According to r2SCAN+rVV10, orthorhombic Cs3AgTe in No. 62 has a volume of 50.7 Å³/atom.

According to r2SCAN+U, LiBa7Cu4Ir4O24 in P1 has a volume of 13.2 Å³/atom.

According to r²SCAN, monoclinic Ca2DyTaO6 in No. 14 has a volume of 13.1 Å³/atom.

At the r²SCAN level, Co5Ga in C2/m shows a volume of 11.3 Å³/atom.

At the r²SCAN level, Ti4Ta2C4As3 in P-6m2 shows a volume of 14.2 Å³/atom.

At the r²SCAN level, tetragonal NaGdSi2N4 in No. 82 shows a volume of 11.7 Å³/atom.

At the r²SCAN level, orthorhombic Ba2Rh2Al in No. 71 shows a volume of 25.6 Å³/atom.

At the r²SCAN level, rhombohedral CuMgAlO3 in No. 160 shows a volume of 10.1 Å³/atom.

According to r²SCAN, monoclinic Ga3F8 in No. 12 has a volume of 14.2 Å³/atom.

At the r²SCAN level, tetragonal La2NS in No. 140 shows a volume of 22.1 Å³/atom.

At the r²SCAN level, SrCaTb2Co2Ru2Si4 in P2221 shows a volume of 20.1 Å³/atom.

According to r²SCAN, Zr3AlC2 MAX phase has a volume of 16.0 Å³/atom.

At the r2SCAN+rVV10 level, trigonal CsRb2As2Cl9 in No. 164 shows a volume of 28.2 Å³/atom.

According to r²SCAN, monoclinic ordered Mg0.5Zn0.5TaNbO6 in No. 8 has a volume of 11.5 Å³/atom.

At the r²SCAN level, Mo3B in Cmcm shows a volume of 13.1 Å³/atom.

According to r²SCAN, TaNbC2 in P63/mmc has a volume of 11.2 Å³/atom.

According to r2SCAN+rVV10, monoclinic Ag8Cd3MnSn3SiTe12S4 in No. 6 has a volume of 29.9 Å³/atom.

According to r²SCAN, tetragonal KTb3Cu8Si8 in No. 123 has a volume of 16.0 Å³/atom.

According to r²SCAN, NiIn8Te6 in Fm-3m has a volume of 32.1 Å³/atom.

At the r²SCAN level, hexagonal RbHf5N6 in No. 194 shows a volume of 13.0 Å³/atom.

At the r2SCAN+rVV10 level, orthorhombic CoSiN2 in No. 33 shows a volume of 10.1 Å³/atom.

According to OFR2, cubic MnRuAl2 in No. 225 has a volume of 13.4 Å³/atom.

According to r²SCAN, hexagonal NaLu2Se3 in No. 194 has a volume of 23.8 Å³/atom.

According to r²SCAN, Th2Hf3 in Pbcm has a volume of 26.5 Å³/atom.